1. orthorhombic WAlO<sub>4</sub> (Cmmm), -4.5% uniaxial strain along [001]: rMS-RPBEl density of states within about 0.2 eV of the Fermi level 0.189 states/eV per atom, energy relative to the unstrained cell 27.72 meV/atom, uniaxial stress, positive in tension -20.06 GPa
2. orthorhombic Hf<sub>2</sub>PtAl<sub>3</sub> (Cmmm), on the lattice of Ti2PtAl3: r²SCAN+SOC density of states within about 0.2 eV of the Fermi level 0.461 states/eV per atom
3. ZrTiAs (I4/mmm), at 5 GPa: DFT (PBEsol) density of states within about 0.2 eV of the Fermi level 0.529 states/eV per atom
4. tetragonal CaCu<sub>4</sub>Zn<sub>2</sub> (I4/mmm): N12 density of states within about 0.2 eV of the Fermi level 0.356 states/eV per atom
5. orthorhombic Ag<sub>2</sub>In (Pmmn): DFT (PBEsol) density of states within about 0.2 eV of the Fermi level 0.257 states/eV per atom, Drude plasma energy (mean over directions) 7.163 eV, resistivity times mean free path, ρλ (mean over directions) 11.80 10⁻¹⁶ Ω m²
6. Zr4RhCu (Cmmm): HISS density of states within about 0.2 eV of the Fermi level 0.433 states/eV per atom
7. Ta2Nb4C3 (P-3m1): DFT-LDA density of states within about 0.2 eV of the Fermi level 0.357 states/eV per atom
8. hexagonal Zr<sub>3</sub>Ag<sub>2</sub>PdAl<sub>3</sub> (P-62m): BLYP density of states within about 0.2 eV of the Fermi level 0.586 states/eV per atom
9. cubic ScNi<sub>4</sub>Au (F-43m): rev-vdW-DF2 density of states within about 0.2 eV of the Fermi level 1.059 states/eV per atom
10. cubic CaMg (Pm-3m), on the lattice of CaZn: BEEF-vdW density of states within about 0.2 eV of the Fermi level 0.836 states/eV per atom, mean Fermi velocity 5.361 10⁵ m/s, Drude plasma energy (mean over directions) 5.578 eV, resistivity times mean free path, ρλ (mean over directions) 10.24 10⁻¹⁶ Ω m²
11. tetragonal MoRu<sub>3</sub> (I4/mmm): r²SCAN+SOC density of states within about 0.2 eV of the Fermi level 0.854 states/eV per atom, mean Fermi velocity 5.129 10⁵ m/s
12. KAg2 (Imma): HSE06 hybrid DFT density of states within about 0.2 eV of the Fermi level 0.314 states/eV per atom, shear modulus (Hill average) 10.25 GPa, Young's modulus (Hill average) 26.89 GPa, Poisson's ratio (Hill average) 0.312, longitudinal speed of sound in a polycrystal 2.735 km/s, transverse speed of sound in a polycrystal 1.431 km/s
13. orthorhombic HfTaNbC<sub>2</sub> (Imm2), -1% biaxial strain in the (001) plane: HSE06 hybrid DFT density of states within about 0.2 eV of the Fermi level 0.219 states/eV per atom, energy relative to the unstrained cell 4.885 meV/atom, mean in-plane stress, positive in tension -5.829 GPa
14. orthorhombic Nb<sub>5</sub>Ir (Cmmm), on the lattice of V5Ir: WC density of states within about 0.2 eV of the Fermi level 0.601 states/eV per atom
15. tetragonal Hf<sub>2</sub>NbIn (P4/mmm): r2SCAN meta-GGA density of states within about 0.2 eV of the Fermi level 0.884 states/eV per atom, Drude plasma energy (mean over directions) 4.569 eV, Drude plasma energy (in the basal plane) 5.109 eV, resistivity times mean free path, ρλ (mean over directions) 11.08 10⁻¹⁶ Ω m², resistivity times mean free path, ρλ (in the basal plane) 9.007 10⁻¹⁶ Ω m²
16. hexagonal Zr<sub>3</sub>V<sub>3</sub>SiAs<sub>2</sub> (P-62m), on the lattice of Zr3Ti3SiAs2: AM05 density of states within about 0.2 eV of the Fermi level 0.798 states/eV per atom, spin polarisation near the Fermi level 50.58 %, largest spin moment on one atom 0.995 μB